Computed values

Crystal  Symmetry  System  Theory  Remark  Result
MnP-type NiSi (110)  Pnma  4.2 Å thick film  vdW-DF2  doubtful: it includes the strain energy of another functional's geometry  surface energy 1.36 J/m2
Mg2CdZnO4  Cm  In substituting for Mg (site 2 of 2), 1 in 8  PBE  -  lattice constant a 12.36 Å; lattice constant b 3.394 Å; lattice constant c 5.912 Å; mean distance from the doped site to its 4 nearest neighbours 2.130 Å; change in volume per atom 2.453 %
1T-SnSe2  P-3m1  sheet, 4 layers  PBE+D3(BJ)  -  ionization energy 5.84 eV
Hf3ZrO8  P2/m  neutral Li interstitial, 24-atom cell, from the pure elements  PET-OMat-S (machine-learned potential)  -  formation energy -0.45 eV